1. uncoated θ-TaN(0001) whose outermost layer is Ta, ordered monolayer of the amine C12H27N (R-NH2 → RNH2*, R = dodecyl), 3.84 molecules/nm², 2 per cell: r²SCAN+rVV10 on rev-vdW-DF2 geometries (remark: not checked against measurements; the uncoated surface has a lower, rebuilt form) energy of reaction per attached molecule starting from the unfunctionalised substrate and the gas (negative if downhill) -2.20 eV